First-principles data

[LDA+U] tetragonal DyTi2Co2 [#139], +1.5% uniaxial strain along [100]: magnetic moment = 1.04 μB per atom
[PBEsol] cubic Nb3Ta [#225]: B0 = 188 GPa
[HSE06] rhombohedral AgZn2Ga [#160]: mean density of states in a window of roughly ±0.2 eV centred on EF = 0.266 states/eV per atom, mean Fermi velocity ⟨vF⟩ = 10.32 10⁵ m/s
[PBEsol] monoclinic Rb2NaRhI4Br2 [#12]: formation energy per atom = -1.19 eV per atom
[PBEsol] trigonal Zn6SSeTe4 [#156]: elastic constant C13 = 31.73 GPa, elastic constant C33 = 108.8 GPa, elastic constant C44 = 20.67 GPa, isotropic Poisson ratio (VRH) = 0.303, polycrystalline P-wave velocity = 3.996 km/s, transverse wave speed cT in a polycrystalline solid = 2.123 km/s
[r²SCAN+rVV10] orthorhombic Fr4Au4Se3S [#44]: me* = 0.33 m_0
[HISS+SOC] orthorhombic VWIr2 [#65]: mean density of states in a window of roughly ±0.2 eV centred on EF = 0.504 states/eV per atom, mean Fermi velocity ⟨vF⟩ = 6.054 10⁵ m/s
[PBEsol] cubic MnSTe [#216], on the lattice of ReSTe (remark: without LO-TO splitting): ω_max(Γ) = 462 cm^-1
[HSE06] tetragonal Cd4HgSeTe4 [#82], +2.4% uniaxial strain along [110], other dimensions held: average nearest-neighbour interatomic distance = 2.777 Å, distance from selenium to the closest atom in its first coordination shell = 2.698 Å, distance from selenium to the furthest atom in its first coordination sphere = 2.708 Å
[PBEsol] hexagonal ZrHf2B6 [#191]: mean density of states in a window of roughly ±0.2 eV centred on EF = 0.096 states/eV per atom, Hill shear modulus = 251.2 GPa, E_VRH = 568.9 GPa, elastic constant C11 = 610.5 GPa, elastic constant C12 = 63.47 GPa, elastic constant C13 = 129.9 GPa
[r2SCAN] tetragonal molybdenum(IV) oxide [#136], on the lattice of VO2: average nearest-neighbour interatomic distance = 1.860 Å, ⟨dNN⟩ (Mo site, 6-fold coordination) = 1.924 Å
[r²SCAN+rVV10] Sn2PtSSe5 [P3m1], at 4 GPa (remark: without LO-TO splitting): ω_max(Γ) = 316 cm^-1